Calculated properties

Compound  Space group  System  Functional  Remark  Result
the gas-phase dissociative electron attachment e⁻ + NiPr → (CH3)2CN⁻ + H  -  parent molecule: isopropylnitrene  CCSD(T)//ωB97X-D3(BJ)  not checked against measurements  thermochemical threshold energy at 0 K 0.61 eV
bare Mo(110)  -  reaction Mo(C6H6)2 → C12H11Mo* + H* (by C-H scission) at a full inhibitor layer of acetic acid (bound by AcOH → C2H3O* + O* + ½ H2; 3.9 per nm²), less one molecule per cell,, 1.54 nm² cell, gas at 10 Pa  transition-state theory on rev-vdW-DF2//r²SCAN+rVV10  not checked against measurements; a spectator ligand has slipped on or left its metal; a structure isn't fully relaxed; an unconfirmed saddle; assumes that the H is carried off; the inhibitors move aside, over an unknown barrier; with estimated vibrations  log10 of the net rate per site in s⁻¹, ignoring competing reactions (150 °C) 4.2; log10 of the net rate per site in s⁻¹, ignoring competing reactions (250 °C) 4.2; log10 of the net rate per site in s⁻¹, ignoring competing reactions (350 °C) 4.1
gas-phase dissociative electron attachment e⁻ + Hdmae → (CH3)2NCH2CH2⁻ + OH  -  parent molecule: 2-dimethylaminoethanol  r²SCAN-D4//ωB97X-D3(BJ)  not checked against measurements  thermochemical threshold energy at 0 K 3.71 eV
MoBr surface species on a Mo3Si(110) slab with silicon termination  -  -  rev-vdW-DF2  -  shortest bond from adsorbate Mo to surface Mo 2.44 Å; shortest bond from adsorbate Mo to surface Si 2.54 Å; Mo-Br bond length within the adsorbate 2.43 Å
amorphous InGaZnO4  -  O atom (bonded to 3 Ga; to 2 Ga and 1 Zn without the defect; 1.88 Å from the defect) at an O vacancy (charge 0; the missing O was bonded to 2 Ga and 1 Zn; nearest metals Ga at 1.1 Å, Zn at 2.1 Å, Ga at 2.8 Å, Ga at 3.0 Å and Ga at 3.2 Å)  LAK on r²SCAN geometries  such values missed their lab check; a learned potential made the glass; the sign means little, as η is near 1  quadrupole coupling C_Q of ¹⁷O 4.99 MHz
clean W(110)  -  F atom (bonded to 2 W of the surface) of reacted MoF6 (split into F4Mo (on W) and 2 × F (on W)), coverage 0.88 per nm²  PBEsol ΔSCF on r²SCAN+rVV10 geometries  its lab check passed, but had no case like this; other products may be lower  core-level F 1s binding energy (from the Fermi level, calibrated to one measured line) 684.48 eV
an isolated pair of neutral Sb and Tl atoms  -  lowest electronic state found, positive if the Tl end is positive  scalar-relativistic r²SCAN  -  dipole moment (2.6 Å apart) 2.19 D
OH-terminated α-cristobalite SiO2(101) with 4.9 OH nm⁻² as single silanols  -  reaction O-H* + Si2Cl6 → O-SiCl3* + SiHCl3 (first ligand exchange; SiCl3 = trichlorosilyl), 1.63 nm² cell  HSE06-D3(BJ)//r²SCAN+rVV10  not checked against measurements  adsorption energy before reaction (negative if bound) -0.69 eV; reaction energy (from the separated reactants to the separated products) -1.32 eV; reaction energy (from the separated reactants to the separated products, at the best site found) -1.43 eV; reaction energy (from the separated reactants to the adsorbed products, before desorption) -1.73 eV; desorption energy of the gaseous product 0.41 eV
non-crystalline In-Ga oxide of metal composition In:Ga = 1:1  -  O atom (bonded to 2 In and 1 Ga; 3.08 Å from the defect) at an O vacancy holding one H (charge +1; as H on metal; the missing O was bonded to 1 In and 3 Ga; nearest metals Ga at 1.8 Å, In at 2.0 Å, Ga at 2.5 Å, Ga at 2.7 Å and Ga at 3.0 Å)  r2SCAN  such values missed their lab check; a learned potential made the glass  quadrupole coupling C_Q of ¹⁷O 6.14 MHz; field-gradient asymmetry η 0.44
Si(111) capped by a monolayer of F, one on each topmost Si  -  etch step (*Si)3Si• + CHF3(g) → (*Si)3SiF + CHF2(g) (the dangling bond taking F from CHF3), 1.15 nm² cell  rev-vdW-DF2//r²SCAN+rVV10  not checked against measurements  adsorption energy before reaction (negative if bound) -0.18 eV; reaction energy (from the separated reactants to the separated products) -0.21 eV; reaction energy (from the separated reactants to the adsorbed products, before desorption) -0.33 eV; desorption energy of the gaseous product 0.12 eV
one Nb adatom on free-standing monolayer 1H-MoS2 with a 21.8° pentagon/heptagon tilt grain boundary (Mo-Mo bonded)  -  where it lands  r²SCAN+rVV10  this method missed its lab check  distance from the sheet's mid-plane 1.68 Å
the gas-phase dissociative electron attachment e⁻ + NbO2Br → NbO2⁻ + Br  -  -  ωB97M-V//ωB97X-D3(BJ)  not checked against measurements; spin-contaminated  thermochemical threshold energy at 0 K 2.31 eV
interstitial O atom in the vicinity of the a-Al2O3/a-InGaZn4O7 interface  -  0.6 Å into the amorphous InGaZn4O7 from interface 2, bonded to 1 In + 1 O + 1 Zn at charge 0, bonded to 1 Al + 2 In + 1 Zn at charge -2, Fermi level at the VBM of amorphous InGaZn4O7, against O2 molecules  HISS  one site in one model; not converged with the cell's size; not checked against measurements  formation energy (charge -1) 3.07 eV; formation energy (charge -2) 4.98 eV
Si0.5Ge0.5(100)-(2×1), with one Cl on each dimer atom  -  etch step (*Ge)2SiCl2 + HCl(g) → (*Ge)SiCl3 + *GeH (HCl breaking the Si-Ge back bond; once the site has reacted with 1 HCl), at the Si that starts bonded to Cl at 2.05, Cl at 2.07, Ge at 2.40 and Ge at 2.41 Å, whose 2.41 Å bond breaks, 1.22 nm² cell  transition-state theory on rev-vdW-DF2//r²SCAN+rVV10  r2SCAN+rVV10 missed its lab check on barriers; includes the strain of a crowded layer; one random arrangement of the alloy  log10 of the rate of crossing the barrier in s⁻¹ (from the gas at 1 Torr, per free site, 25 °C) -17.3; log10 of the rate of crossing the barrier in s⁻¹ (from the gas at 1 Torr, per free site, 250 °C) -8.9; log10 of the rate of crossing the barrier in s⁻¹ (from the gas at 1 Torr, per free site, 600 °C) -4.2; log10 of the rate constant of crossing the barrier in s⁻¹ (from the adsorbed state, 25 °C) -11.4; log10 of the rate constant of crossing the barrier in s⁻¹ (from the adsorbed state, 250 °C) -2.1
3-layer stack of WSi2N4 in AbBcBbA BcCaCcB CbBaBbC stacking  -  sites lettered from the bottom, anions in capitals  LDA  not checked against measurements  lattice constant (fixed at the lone layer's) 2.885 Å; electrostatic potential step (vacuum above minus below) 139.7 mV; out-of-plane 2D polarization (positive upward) 1.237 pC/m
isolated neutral O–Sb diatomic system  -  lowest electronic state found, spin-unrestricted  scalar-relativistic PBE0  unlike r2SCAN's  net number of unpaired spins (0.4 Å apart) 1; net number of unpaired spins (1 Å apart) 1
CH3C(CH)OH on Rh(211)  -  -  r²SCAN+rVV10//rev-vdW-DF2  the same calculation in rev-vdW-DF2 missed its lab check; the slab's lower magnetic state isn't used  formation energy (against CH4(g), H2O(g) and H2(g)) 2.27 eV
monoclinic zirconium(IV) oxide  P21/c  substitutional Sb on the Zr site, charge 0, spin 1/2, about C1 symmetry, nucleus: O with 3 Zr at 2.16 to 2.28 Å and 1 Sb at 2.23 Å, 2.23 Å from the atom with the most spin  HSE06  this charge is never the stable one  net p spin on the atom (in its PAW sphere) 0.071 electrons
isolated Cu adatom on Ir(111) under 1.5% biaxial compressive strain  -  -  r²SCAN+rVV10  -  distance to the nearest Ir atom (at the easiest hop's saddle) 2.42 Å; height above the clean surface's outermost atom (at the easiest hop's saddle) 2.00 Å; Bader charge (at the easiest hop's saddle) 0.31 e; magnitude of its Hirshfeld spin moment (at the easiest hop's saddle) 0.00 μB
superlattice of alternating (001) layers of anatase TiO2 and ZrO2  -  1 and 1 cation planes in turn, stress-free, space group C2, the ideal anatase cell's axes a ≤ b  LDA  not checked against measurements  mean polar displacement of Ti along a 0.096 Å; mean polar displacement of Ti along b 0.096 Å; mean polar displacement of Ti along c 0.000 Å
the reaction C2H2* → 2 CH* on Co/Si-terminated CoSi(100)  -  -  optB88-vdW//rev-vdW-DF2  not checked against measurements  reaction energy (each species adsorbed separately) 0.03 eV
otherwise H-saturated 2×1 Si0.25Ge0.75(001) surface  -  band of the Si-Ge stretch of GeH3 bonded to Si (mixed with the motion of the slab's own bonds; 2 modes per cell) at the reacting site after the step Ge2H6(g) → GeH3* + GeH3* (at the two atoms of one dimer (bare Si and bare Si)), 2.5 nm² cell  r²SCAN+rVV10  the product may have lower forms  mean length of the stretching bonds 2.372 Å; Cartesian force constant between the bond's two atoms (along the bond) 8.6 eV/Å²; share of the named motion in the band 53 %
amorphous ZrF4  -  reaction ZrCl2* + F* + HCl(g) → ZrCl3* + HF(g) at a top Zr atom (originally bonded to 6 F), 1.39 nm² cell  r²SCAN+rVV10  not checked against measurements; a state may be metastable; one site of one small amorphous model  reaction energy of the ligand's uptake 0.73 eV
NiSi2 (nickel disilicide)  Fm-3m  slip by 1/2[1-10] on (111), between atomic planes 1.58 Å apart, under 2% tensile biaxial strain in the plane  r2SCAN  not checked against measurements  unstable stacking fault energy (relaxed only along the normal) 1102 mJ/m²; fraction of the slip at the energy's maximum (relaxed only along the normal) 0.5; greatest restoring stress (relaxed only along the normal) 12.95 GPa